First-principles data

one-shot HSE06 on r²SCAN+rVV10 orbitals and geometries run on Pca2_1 ZrO2 (001) slab in vacuum (6 cation layers), polar direction c, strained +3% along both in-plane directions, no surface passivation, sides designated by the polarization of the bulk-truncated slab (remark: not checked against measurements; the film left that phase as it relaxed, and what it became depends on the search) finished: slab excess energy over the equally strained bulk, divided by the combined area of both faces = 1.149 J m-2, ΔE vs. unstrained bulk m-phase (P21/c) = 481.9 meV per cation
DD-r²SCAN run on alpha-quartz SiO2 (space group P3221), interstitial O next to interstitial O, in its lowest form at each charge (remark: not checked against measurements) finished: defect relaxation volume in charge state -1 at EF = E_VBM = 42.1 Å3, relaxation volume of the defect with charge -1, electron chemical potential at the CBM = 21.4 Å3